## baddeleyite-type HfO2, Ta-for-Hf substitution adjacent to a S-for-O substitution, charge -1, spin 1, on the O site with 3 Hf at a mean 2.08 Å, about C1 symmetry, nucleus: Hf with 7 O at 2.06 to 2.25 Å, 3.32 Å from the atom with the most spin
r2SCAN on HSE06 geometries results
spin density integrated over the atom's Voronoi cell: 0.021 electrons